We ran DFT (PBEsol) on Fe₂Pd₃Ag₃ (space group P4mm) (at the lattice parameters of Fe₂Co₃Ag₃) (remark: doubtful) and found that its electron spin polarization in an energy window around EF is -75.41 %.